Computed values

Within HISS, a (010)-oriented surface of monoclinic YHOSe (P2$_{1}$/m) (d$_{slab}$ = 17.8 Å) is found to have an ionisation energy of 5.53 eV.
monoclinic Sr$_{3}$Zn$_{3}$Cd$_{2}$InGa$_{6}$ (C2) was studied in SOGGA11, where its electronic density of states near the Fermi level (within about 0.4 eV) equals 0.330 states/eV per atom.